{"formula": "In2AlAs3", "sg": "P3m1", "xc": "LDA", "elastic Debye temperature [K]": 279.7}
{"formula": "MoNbRe2", "sg": "C2/m", "xc": "PBE", "density of states within about 0.2 eV of the Fermi level [states/eV per atom]": 0.750, "mean Fermi velocity [10⁵ m/s]": 6.155}
{"formula": "In2Ga3Al3N8", "sg": "Pm", "case": "ordered Pm structure with 43% unlike-atom pairs", "xc": "PBEsol", "volume [Å³ per atom]": 12.0}
{"formula": "MgRuP2", "sg": "R3m", "case": "under 3 GPa pressure", "xc": "PET-OMAD-S (machine-learned potential)", "volume [Å³ per atom]": 19.4}
{"formula": "MnPtGe", "sg": "P63/mmc", "xc": "PET-OMat-S (machine-learned potential)", "lowest optical phonon at the zone centre (negative if imaginary) [cm⁻¹]": -57.02}
{"formula": "Li4C2PN3", "sg": "Amm2", "xc": "TPSS", "calculated band gap [eV]": 2.57}
{"formula": "TiTaC2", "sg": "R-3m", "case": "-0.5% (0001) biaxial strain", "xc": "SevenNet-0 (machine-learned potential)", "energy relative to the unstrained cell [meV/atom]": 0.731, "mean in-plane stress, positive in tension [GPa]": -2.173}
{"formula": "CdHgBr4", "sg": "P-4m2", "case": "(001) plane strained biaxially by +2%, remaining dimensions unchanged", "xc": "PBE+D3(BJ)", "mean electronic relative permittivity": 4.181, "long-wavelength refractive index (mean over directions)": 2.045}